First-principles data

| Crystal | System | Method | Remark | Result |
|---|---|---|---|---|
| non-crystalline Sn0.68Al0.19Zn0.07Ga0.06O1.805 | - | r2SCAN meta-GGA | a learned potential made the glass | DC dielectric constant 13.631 |
| amorphous La68Hf24Si8 oxide | - | r2SCAN with HSE06's shift | a learned potential made the glass | theoretical optical band gap (Tauc) 5.276 eV; n at 633 nm 2.017 |
| amorphous Al51Si29Ca20 oxide | - | r2SCAN+rVV10 | a learned potential made the glass | mass density 2.81 g/cm^3 |
| non-crystalline Al0.46Si0.38Hf0.16O1.77 | - | r2SCAN+rVV10 | a learned potential made the glass; this method failed its lab check; its conductivities tend to be low | Allen-Feldman thermal conductivity at 600 K 1.08 W/m·K |
| non-crystalline Hf0.83W0.17O2.17 | - | r2SCAN+rVV10 | a learned potential made the glass | isochoric specific heat capacity from harmonic phonons at 100 K 0.121 J/g·K; isochoric specific heat capacity from harmonic phonons at 150 K 0.177 J/g·K; isochoric specific heat capacity from harmonic phonons at 200 K 0.220 J/g·K; isochoric specific heat capacity from harmonic phonons at 250 K 0.253 J/g·K; isochoric specific heat capacity from harmonic phonons at 300 K 0.277 J/g·K; isochoric specific heat capacity from harmonic phonons at 400 K 0.309 J/g·K |
| amorphous SnO2 | Sn vacancy, mean over sites | r2SCAN meta-GGA | the same calculation in HSE06 failed its lab check; a learned potential made the glass | E(-2/-3) - E_VBM 1.76 eV; E(-3/-4) - E_VBM 1.28 eV; E(-2/-4) - E_VBM 1.52 eV |
| non-crystalline Si0.63Al0.32Ca0.05O1.79 | - | r2SCAN+rVV10 | a learned potential made the glass | dielectric constant (electronic part) 2.30; relative permittivity εr (static) 5.06 |
| amorphous Hf74Sr26 oxide | - | r2SCAN+rVV10 | a learned potential made the glass | average Z*(Hf) 4.72 e; average Z*(O) -2.40 e; average Z*(Sr) 2.61 e |
| non-crystalline La0.39Hf0.33Zr0.28O1.805 | - | r2SCAN+rVV10 | a learned potential made the glass | dielectric constant (electronic part) 4.39; relative permittivity εr (static) 24.6 |
| non-crystalline silicon titanium oxynitride (Ti/(Si+Ti) = 0.06, N/(N+O) = 0.28) | - | a learned potential | - | mass density 2.549 g/cm^3; number of atoms per unit volume 75.017 atoms/nm³; average cation coordination 4.028 |
| non-crystalline W0.56Pd0.05N0.39 | - | r2SCAN meta-GGA | a learned potential made the glass; this method failed its lab check | thermal conductivity κ at 600 K 6.49 W/m·K |
| amorphous C81H19 at 2.298 g/cm³ | - | r2SCAN+rVV10 | a learned potential made the glass | isochoric specific heat capacity from harmonic phonons at 100 K 0.124 J/g·K; isochoric specific heat capacity from harmonic phonons at 150 K 0.270 J/g·K; isochoric specific heat capacity from harmonic phonons at 200 K 0.442 J/g·K; isochoric specific heat capacity from harmonic phonons at 250 K 0.624 J/g·K; isochoric specific heat capacity from harmonic phonons at 300 K 0.804 J/g·K; isochoric specific heat capacity from harmonic phonons at 400 K 1.13 J/g·K |